Computed values

r2SCAN+rVV10//rev-vdW-DF2 run on surface reaction CH₂C(C)O_ads → CH₂CO_ads + C_ads over Rh(111) (remark: the same calculation in rev-vdW-DF2 missed its lab check; the slab's lower magnetic state isn't used) finished: activation barrier relative to the adsorbed reactant = 0.65 eV
r2SCAN+rVV10//rev-vdW-DF2 run on the reaction CH3CHC(O)CHCCC* → CH2CHC(O)CHCCC* + H* on Ir(211) (remark: the same calculation in rev-vdW-DF2 missed its lab check) finished: activation barrier relative to the adsorbed reactant = 0.43 eV
rev-vdW-DF2 run on dissociation of adsorbed N₂ into 2 adsorbed N atoms on Mo(110) at a B precoverage of 23.2 nm⁻², surface cell area 1.12 nm² (remark: this method missed its lab check on clean surfaces' barriers) finished: activation barrier relative to the adsorbed reactant = 0.18 eV, reverse activation energy relative to the separately adsorbed products = 2.32 eV, apparent activation energy relative to the gas-phase reactant = -0.33 eV, difference in gas-referenced transition-state energy between the covered and clean surfaces (covered − clean) = 0.66 eV
optB88-vdW//rev-vdW-DF2 run on reaction Si2H6* → SiH3SiH2* + H* on Si-terminated ZrSi2(021) (axes c < a < b) (remark: the same calculation in rev-vdW-DF2 missed its lab check; a pose with a barely broken bond is lower) finished: activation barrier relative to the adsorbed reactant = 0.16 eV
RPBE//rev-vdW-DF2 run on the reaction MoOI4* → MoI4* + O* on Si-terminated hexagonal MoSi2(10-11) (remark: the saddle has no imaginary mode on a rigid slab; further bonds break past the saddle) finished: activation barrier relative to the adsorbed reactant = 0.26 eV, apparent activation energy relative to the gas-phase reactant = -1.56 eV
rev-vdW-DF2 run on *CH₂C(CH₂)O → *CH₂C(CH)O + *H over Ru(101̄5) (remark: this method missed its lab check) finished: activation barrier relative to the adsorbed reactant = 0.63 eV
RPBE//rev-vdW-DF2 run on reaction Ti(CH3CH(CH3)OH)N* → TiN* + CH3CH(CH3)OH* on N/Ti-terminated TiN(100) finished: activation barrier relative to the adsorbed reactant = 0.62 eV
RPBE//rev-vdW-DF2 run on *SiClI₂ → *SiI₂ + *Cl on the Co/Si-terminated CoSi₂(110) facet finished: activation barrier relative to the adsorbed reactant = 0.37 eV
optB88-vdW//rev-vdW-DF2 run on *CH₃CH₂CHC → *CH₃CHCHC + *H on the Ni/Si-terminated NiSi(111) facet (remark: the same calculation in rev-vdW-DF2 missed its lab check) finished: activation barrier relative to the adsorbed reactant = 1.21 eV
rev-vdW-DF2 run on fragmentation of surface-bound W(N(CH₃)₂)2 into the adsorbates W(N(CH₃)₂) and N(CH₃)₂ on the tungsten (110) face (remark: this method missed its lab check) finished: activation barrier relative to the adsorbed reactant = 1.28 eV
RPBE//rev-vdW-DF2 run on SiFCH₃* → CH₃* + SiF* on Si-terminated tetragonal WSi₂(112) finished: activation barrier relative to the adsorbed reactant = 1.28 eV
rev-vdW-DF2 run on dissociation of adsorbed CH₂NH into adsorbed CH₂N and an adsorbed H atom on Si-terminated PtSi(011) (axes b < a < c) (remark: this method missed its lab check) finished: activation barrier relative to the adsorbed reactant = 1.48 eV, apparent activation energy relative to the gas-phase reactant = -0.54 eV